* Nb4NiSi (P4/mcc), (210) surface, no spin: r2SCAN surface energy per unit area 2.80 J/m^2